Simulation summary

hydrogenated a-SiCN containing 39 atom % H (Si36N22C28H54 supercell), reaction Si-H + HCl → Si-Cl + H2 of one molecule with one Si-H bond, at a 1.49 Å scissile bond chosen as representative, where the attacked silicon has 1 H, 2 N and 1 C ligands and the leaving hydrogen binds 1 Si by transition-state theory on r²SCAN+rVV10 (remark: not checked against measurements; the glass is a bond-switching model; no tunnelling or back reaction) → log10 prefactor (s⁻¹, incl. ZPE term, 25 °C) 14.0, log10(k/s⁻¹) at 400 °C, with the molecule already next to the bond 1.8, log10 of the rate in s⁻¹, normalized per bond, at the equilibrium gas loading for 1 bar and 400 °C -3.5, log10 prefactor (s⁻¹, incl. ZPE term, 400 °C) 13.7, log10(k/s⁻¹) at 900 °C, with the molecule already next to the bond 6.9, log10 of the rate in s⁻¹, normalized per bond, at the equilibrium gas loading for 1 bar and 900 °C 0.9
organosilicate glass (SiCOH) with two methyl groups to three Si (modelled as Si27C18O45H54), reaction Si-O + H2 → Si-H + H-O of one molecule with one Si-O bond, at one 1.63 Å bond picked for a low transition state, with the attacked Si bonded to 3 O and 1 C, and the leaving O to 2 Si at an angle of 134° to the bond by transition-state theory on r²SCAN+rVV10 (remark: not checked against measurements; the glass is a bond-switching model; no tunnelling or back reaction) → log10 prefactor (s⁻¹, incl. ZPE term, 900 °C) 10.5
non-crystalline SiO2, reaction Si-O + NH3 → Si-NH2 + H-O of one molecule with one Si-O bond, local geometry of one site selected for a low transition state: Si–O 1.63 Å, Si–O–Si 143°, 4 O nearest neighbours at the attacked Si, 2 Si at the leaving O by transition-state theory on r²SCAN+rVV10 (remark: not checked against measurements; a learned potential made the glass; other bonds change too; includes the molecule's move from another atom, where it may react more easily; no tunnelling or back reaction) → log10 prefactor (s⁻¹, incl. ZPE term, 25 °C) 14.1, log10(k/s⁻¹) at 400 °C, with the molecule already next to the bond 5.8, log10 prefactor (s⁻¹, incl. ZPE term, 400 °C) 13.2, log10(k/s⁻¹) at 900 °C, with the molecule already next to the bond 8.7, log10 prefactor (s⁻¹, incl. ZPE term, 900 °C) 13.0